We ran HSE06 ΔSCF on r²SCAN+rVV10 geometries on an N atom (in C2H9N2Si; bonded to 2 H and Si) of the adsorbed product of the step N-SiH(NMe2)2* + NH3 → N-SiH(NH2)(NMe2)* + HNMe2 (earlier: SiH(NMe2)3 binds at N-H and loses NMe2 as HNMe2) on β-Si3N4(0001) slab terminated by 6.0 NH2 and 6.0 NH per square nanometer of surface (coverage = 0.67/nm2) (remark: its lab check passed, but had no case like this; the product may have lower forms) and found that its BE(N 1s) relative to E_vac of the surface prior to adsorption (single-line experimental calibration) is 402.74 eV and its XPS chemical shift of N 1s from the substrate component is 2.31 eV.
When an N atom (in C9H24HfN3; bonded to 2 C and Hf, and to Si of the surface) of the adsorbed product of the step Hf(NEtMe)4 → Hf(NEtMe)3* + NEtMe* on bare Si(100) slab with p(2×2) dimer buckling (coverage = 0.85/nm2) is calculated with HSE06 ΔSCF on r²SCAN+rVV10 geometries (remark: its lab check passed, but had no case like this; the product may have lower forms), the BE(N 1s) relative to E_vac of the surface prior to adsorption (single-line experimental calibration) is 404.48 eV.
We ran r²SCAN ΔSCF on r²SCAN+rVV10 geometries on an N atom (in F4H2NW; bonded to 2 H and W) of the adsorbed product of the step O-WF5* + NH3 → O-WF4(NH2)* + HF (earlier: WF6 binds at O-H and loses F as HF) on α-cristobalite SiO2(101) surface with 4.9 single silanol groups per nm² (coverage = 0.61/nm2) (remark: its lab check passed, but had no case like this; the product may have lower forms) and found that its BE(N 1s) relative to E_vac of the surface prior to adsorption (single-line experimental calibration) is 404.68 eV.
When an N atom (in C2H6NSi; bonded to 2 C and Si) of reacted SiH3(NMe2) (split into C2H6NSi (on Ru) and 3 × H (on Ru)) on clean Ru(0001) surface (coverage = 0.99/nm2) is calculated with r²SCAN ΔSCF on r²SCAN+rVV10 geometries (remark: its lab check passed, but had no case like this; other products may be lower), the N 1s binding energy (referenced to the Fermi level, calibrated to one measured line) is 398.38 eV.
When an N atom (bonded to H, N and C; donating an H bond to O) of intact adsorbed benzotriazole on hydroxylated monoclinic HfO2(-111), with 2.3 terminal OH and 2.3 bridging OH per nm² (coverage 0.76 per nm²) is calculated with PBEsol ΔSCF on r²SCAN+rVV10 geometries (remark: its lab check passed, but had no case like this), the BE(N 1s) relative to E_vac of the surface prior to adsorption (single-line experimental calibration) is 405.89 eV.